cubic SRO by DFT (PBE) → unit-cell parameter a 3.963 Å, ρ_calc 6.312 g/cc, average nearest-neighbour interatomic distance 2.146 Å; vs experiment: SrRuO3 (orthorhombic, Pnma): density 6.484 g/cm³
Pd3Ni5 (#6), -1.2% biaxial strain in the (001) plane by DFT (PBEsol) → DOS within ~0.2 eV of EF 1.917 states/eV per atom, spin polarisation in the vicinity of the Fermi level -78.10 %, largest on-site spin moment 0.787 μB, strain energy per atom 3.706 meV atom⁻¹, average in-plane normal stress (+ tensile, − compressive) -4.476 GPa